DFT results

Compound  Space group  Case  Functional  Remark  Surface energy γ [J/m²]
Hf15NbO32  P1  (102) surface  DFT (r2SCAN)  -  1.45
CuAlSnSe4  I-4  (1 0 0) face  DFT (r2SCAN)  -  0.46
Sc2Co5B4  Fmmm  (0 1 0) face, spin-restricted  DFT (r2SCAN)  -  2.46
BaAg2Ge2  I4/mmm  (1 0 1) face  DFT (r2SCAN)  -  0.79
K3GaS3  P21/c  (110) surface  DFT (r2SCAN)  -  0.29
Ta5NbC6  C2/m  (1 3 1) face  DFT (r2SCAN)  -  1.69
cubic perovskite SrSiO3  -  (2 1 1) face  DFT (r2SCAN)  -  0.51
MgNbFe4  F-43m  (2 1 1) face  DFT (r2SCAN)  -  2.23
Sc2In2N  R-3m  (0001) surface  DFT (r2SCAN)  -  0.72
Ge2TeS  R3m  (10-17) surface  r2SCAN+rVV10  -  0.35
YZr2N3  I4/mmm  (0 0 1) face  r2SCAN+rVV10  -  1.60
ThNiAl  P-62m  (11-21) face, spin-restricted  DFT (r2SCAN)  -  1.44
Rh6CuIn5  Cmmm  (1 3 2) face  DFT (r2SCAN)  -  1.49
Na2TlGdCl6  P21  (110) surface  DFT (r2SCAN)  -  0.20
B20 TcSi  -  (2 0 1) face  DFT (r2SCAN)  -  2.53
Er3Rh2In3  P-62m  (10-10) face  DFT (r2SCAN)  -  1.20
Mn3RuAl4  Pmma  (0 0 1) face  DFT (r2SCAN)  -  1.72
rocksalt ThP  -  (1 0 0) face  DFT-PBEsol  -  1.01
Pb8In15GaO40  Cm  (0 1 0) face  DFT (r2SCAN)  -  0.81
W15CoB16  C2  (3 3 1) face, spin-restricted  DFT (r2SCAN)  -  2.62
Cr3Si-type Nb3Al  -  (2 1 0) face  r2SCAN+rVV10  -  2.42
La7Cu16InO32  C2  (2 0 -1) face  DFT (r2SCAN)  may be polar  1.19
Sb2TeS5  P21/m  (001) surface  r2SCAN+rVV10  -  0.20
Ti3Ta2C4  C2/m  (4 0 -1) face  DFT (r2SCAN)  -  2.19
pirquitasite (Ag2ZnSnS4)  I-4  (2 1 3) face  DFT (r2SCAN)  may be polar  0.54
Ta4Fe2N  Fd-3m  (311) surface  DFT (r2SCAN)  -  3.04
Y4GeSe3  I4/mmm  (0 0 1) face  DFT (r2SCAN)  -  0.68
CaYIr4  F-43m  (100) surface  DFT (r2SCAN)  -  1.97
Zn2TaN3  Cmc2_1  (1 0 0) face  DFT (r2SCAN)  -  1.12
Ta18HgGe11  C2  (3 1 -1) face  DFT (r2SCAN)  -  1.77
Sc5TlGa2  I4/mcm  (213) surface  DFT (r2SCAN)  -  1.35
Na2GeSe3  P2_1/c  (1 1 -1) face  r2SCAN+rVV10  -  0.38